Simulation summary

formula & space group & system & functional & result \\
\hline
In3Te2 & R-3m, #166 & - & Eliashberg theory (on r²SCAN's linear response, with PBEsol's spin-orbit correction) & product of λ and the phonons' mean square energy in r2SCAN, with any correction for spin-orbit coupling 46 meV²; logarithmic mean energy of the phonons that couple 8.3 meV \\
GaHgSbTe & R3m, #160 & element: Hg & r²SCAN, harmonic & lowest optical phonon at Γ (negative if imaginary) by r2SCAN 26 cm⁻¹; highest phonon at Γ without the LO shift by r2SCAN 207 cm⁻¹; lowest phonon among the waves that double the cell (negative if imaginary) by r2SCAN 15 cm⁻¹; most imaginary phonon (negative, or 0 if there is none) by r2SCAN 0 cm⁻¹; top of the phonon spectrum by r2SCAN 210 cm⁻¹; mean phonon frequency by r2SCAN 112 cm⁻¹ \\